Compound; Space group; Case; Method; Remark; Result
removal of a neutral NC4H8 fragment from AlCl2(NC4H8)⁺ in vacuum to leave AlCl2⁺; -; ligand: pyrrolidino; ωB97M-V//ωB97X-D3(BJ); not checked against measurements; dissociation energy at 0 K 3.66 eV
the product complex of the gas-phase ligand exchange MoF6 + Al(CH3)2Cl → MoClF5 + Al(CH3)2F; -; singlet; ωB97X-D3(BJ); -; "entropy at 298 K and 1 bar relative to the separated reactants -175.4 J/(mol K); F-Al distance (additional bond between the two reactants) 1.83 Å; F-Al Mayer bond order (additional bond between the two reactants) 0.52; total Hirshfeld charge on the first reactant's atoms -0.07 e"
conversion of Al(CH3)* + H* to Al* + CH4* over the molybdenum (110) surface; -; -; rev-vdW-DF2; "this method missed its lab check; only an estimate, as no saddle converged"; activation barrier from the separately adsorbed reactants 1.31 eV
amorphous Si3N4 surface with 4.3 NH2 nm⁻² and 4.3 NH nm⁻²; -; "reaction OctSH → C8H17S* + H* (by S-H scission, opening one of the surface's Si-N bonds; OctSH = 1-octanethiol), in-plane cell area 2.33 nm², pressure of the gas 10 Pa"; transition-state theory on HSE06-D3(BJ)//r2SCAN+rVV10; "r2SCAN+rVV10 missed its lab check on sticking probabilities; its edge-sharing tetrahedra may be unusually reactive; one patch of a glass that a learned potential made; the slab has a lower form; with estimated vibrations"; log10 of the rate constant of the reaction from the adsorbed state in s⁻¹ (250 °C) 1.8
amorphous In-Ga-Zn oxide (In:Ga:Zn = 5:1:6); -; "In atom (neighbours O at 2.09, 2.15, 2.15, 2.16 and 2.24 Å; nearest metal Zn at 2.99 Å; 5.34 Å from the defect) at an O vacancy (charge +1; the missing O was bonded to 3 In and 1 Zn; nearest metals Zn at 1.8 Å, In at 2.3 Å, In at 2.5 Å, In at 2.8 Å and In at 2.9 Å)"; r²SCAN; "not checked against measurements; a learned potential made the glass; it may ionize in a larger cell; this method's Ga and In couplings were 30 to 70% too small in two measured radicals; the isotropic part lacks core polarization; this form is never the stable one in HSE06"; "isotropic ¹¹⁵In hyperfine coupling 115 MHz; principal ¹¹⁵In hyperfine value (smallest in size) 112 MHz; principal ¹¹⁵In hyperfine value (middle in size) 112 MHz; principal ¹¹⁵In hyperfine value (largest in size) 121 MHz"
gaseous SiH3Me⁺; -; doublet, cation of: methylsilane; ωB97X-D3(BJ); -; "Si-H distance (center to ligand) 1.470 Å; Si-C distance 2.235 Å; smallest C-Si-H angle 97 degrees; largest C-Si-H angle 98 degrees; H-Si-H angle 118 degrees"
TiHCl adsorbed on N/Ti-terminated TiN(100); -; -; rev-vdW-DF2; -; "net Bader charge on the adsorbate -0.15 e; work function change on adsorption (one adsorbate per 1.07 nm²) 0.45 eV; highest harmonic wavenumber of the adsorbate 1348 cm-1"
one added water molecule (whole or as two hydroxyls) in amorphous Ga-Zn oxide (Ga:Zn = 2:1); -; at a site beside a void where it rests at charge 0 as two hydroxyls, with O bonded to Ga at 1.87 Å, Zn at 2.06 Å, and O bonded to Ga at 1.88 Å, Zn at 2.05 Å; r²SCAN; "a learned potential made the glass; not checked against measurements, and a related check on crystals missed; one site in one model"; energy as two hydroxyls less that as the whole molecule -0.16 eV
alpha-quartz SiO2; -; Sn–H complex (Sn_Si–H_i), charge -1, C1 symmetry, local vibrational mode: the highest of 2, mainly a stretch of O-H; r²SCAN; rough, as the stretch pulls hard on its neighbours; "isotope shift of the harmonic wavenumber (D in place of the defect's H) -853.0 cm-1; harmonic H/D wavenumber ratio (D in place of the defect's H) 1.367; isotope shift of the harmonic wavenumber (¹⁸O in place of ¹⁶O at an O 0.99 Å from the defect's H) -11.4 cm-1"
CsCl-type RuAl(110) / about 10 Å of melt-quenched TiN / CsCl-type RuAl(110) junction; -; lowest-E of 3 small models, layers in order from the bottom up, parallel close-packed rows; r2SCAN + Landauer transport; "this method missed its lab check on sharp joins of pure metals; a learned potential made the glass"; "specific resistance 5.48 fΩ m²; mean electron reflection probability 88.2 %; Landauer conductance per area 0.1610 ×10¹⁵ S/m²"
the reaction Rh(cod)(Cp)* → Rh(cyclo[CH2CH2CHCHCH2CHCHCH])(Cp)* + H* on Rh(111) precovered with 3.8 NH per nm²; -; 1.57 nm² cell, cod: 1,5-cyclooctadiene; rev-vdW-DF2; "this method missed its lab check on clean surfaces' barriers; any barrier to entering the layer is left out"; energy of the transition state relative to the gas-phase reactant -0.34 eV
IrSi; Pnma; missing Si atom; GGA-PBEsol; "the same calculation in r2SCAN missed its lab check on diffusion in compounds; the perfect crystal would probably distort at 0 K; the crystal distorts easily, so it may depend on the cell; may not be converged with the cell's size"; activation energy of diffusion, formation plus migration (along b, stoichiometric crystal at 300 °C) 3.27 eV
SiF4(ads) on bare cubic-phase TaN(100), distorted; -; non-dissociative adsorption, θ = 0.65 nm⁻²; rev-vdW-DF2; "the same calculation in r2SCAN+rVV10 missed its lab check; partly dissociated, with a bond stretched by over 18%; the thin slab distorts; the surface is metastable, as it has a lower form"; adsorption energy (negative if bound) -1.67 eV
gas-phase reaction Ir(allyl)(CO)2 → Ir(allyl)(CO) + CO; -; -; PBE0-D3(BJ); -; "Ir-C distance to the leaving ligand in the reactant 1.863 Å; total Wiberg-Mayer bond order to the leaving ligand 1.05; relaxed force constant of the bond that breaks 384 N/m; Bader charge on the leaving ligand in the reactant -0.16 e; electronic dissociation energy to unrelaxed fragments 293 kJ/mol"
c-BN; -; C incorporated on the B sublattice, q = +1, no scattering by free electrons or holes; PBEsol (partly with r2SCAN force constants) + T-matrix and Boltzmann transport; "the same calculation in r2SCAN missed its lab check on dopants that give free carriers; the defect's scattering is probably a little low"; "lattice thermal conductivity at 300 K (1e17 defects/cm³) 869 W/(m K); lattice thermal conductivity at 300 K (1e18 defects/cm³) 868 W/(m K); lattice thermal conductivity at 300 K (1e19 defects/cm³) 863 W/(m K); lattice thermal conductivity at 300 K (1e20 defects/cm³) 817 W/(m K); lattice thermal conductivity at 300 K (1e21 defects/cm³) 602 W/(m K)"
InGaZnO4 (amorphous); -; one He atom, transition-state geometry, one cell's bottleneck, ring composition 3 Ga, 2 In, 1 Zn, 6 O, center 1.22 Å from the nearest unperturbed host atom, shortest guest–host distance 2.02 Å (He–O); r2SCAN+rVV10; "a learned potential made the glass; bonds of the glass change"; "harmonic wavenumber of the guest with the glass held still (highest mode) 750 cm-1; harmonic wavenumber of the guest with the glass held still (2nd highest mode) 340 cm-1"
the gas-phase oxidative addition RhCl(CO)2 + CH4 → RhH(CH3)Cl(CO)2; -; -; transition-state theory with Eckart tunneling on PW6B95-D3(BJ)//ωB97X-D3(BJ); "the same calculation in ωB97M-V missed its lab check on rates; may be far slower at low pressure"; "log10 of the rate constant in cm³ molecule⁻¹ s⁻¹ (100 °C, high-pressure limit) -23.6; log10 of the rate constant in cm³ molecule⁻¹ s⁻¹ (200 °C, high-pressure limit) -21.3; log10 of the rate constant in cm³ molecule⁻¹ s⁻¹ (300 °C, high-pressure limit) -19.7; log10 of the rate constant in cm³ molecule⁻¹ s⁻¹ (400 °C, high-pressure limit) -18.6"
gas-phase dissociative ionization e⁻ + AlHMe2 → AlHMe⁺ + CH3 + 2 e⁻; -; -; CCSD(T)//ωB97X-D3(BJ); not checked against measurements; thermochemical threshold energy at 0 K 10.12 eV
Cu; Fm-3m; adsorbed atomic H on the (100) surface, unreconstructed, with the step along [011], on the vicinal (9 -1 1) surface with terraces 11.4 Å wide, one H per 7.6 Å of step, with H at the step, bonded to 2 Cu of the step's edge and 1 Cu of the step's foot; GGA-PBEsol; not checked against measurements; energy relative to its best terrace site -0.03 eV
gaseous GeMeCl3; -; name: trichloro(methyl)germane; CCSD(T)//ωB97X-D3(BJ); not checked against measurements; "vertical ionization energy 11.57 eV; adiabatic ionization energy 10.81 eV; adiabatic electron affinity 1.12 eV; anion vertical detachment energy 3.02 eV"
reaction H2* + I* → HI* + H* on Al-terminated θ-CuAl2(001); -; -; rev-vdW-DF2; not checked against measurements; reaction energy (each species adsorbed separately) 1.34 eV
substitutional fluorine impurity (F_O) in an amorphous oxide of In and Zn in the atomic ratio 5:1; -; on a threefold O site with In neighbors at 2.04, 2.06 and 2.08 Å in the pristine host, Fermi energy at the conduction band edge, with respect to ½F2 and ½O2; HSE; "a learned potential made the glass; not checked against measurements; one site in one model; a lower form of another sort isn't counted"; formation energy (charge +1) -1.56 eV
reaction Al(acac)* → Al* + acac* on Al-terminated RuAl(100); -; acac: acetylacetonate; RPBE//rev-vdW-DF2; this method puts whole depositions too far uphill; reaction energy (each species adsorbed separately) 0.63 eV
reaction Ir(EtCp)(cod)(g) + Al(C2H5)3(g) → IrAl(s) + cyclo[C(CCH2)CHCHCHCH](g) + 7 C2H4(g) + H2(g); -; cod: 1,5-cyclooctadiene; r2SCAN+rVV10//rev-vdW-DF2; this method missed its lab check, putting depositions too far uphill; "electronic reaction energy 5.53 eV; reaction free energy with each gas at 1 bar (200 °C) -0.50 eV; reaction free energy with each gas at 1 bar (300 °C) -1.61 eV; reaction free energy with each gas at 1 bar (400 °C) -2.70 eV"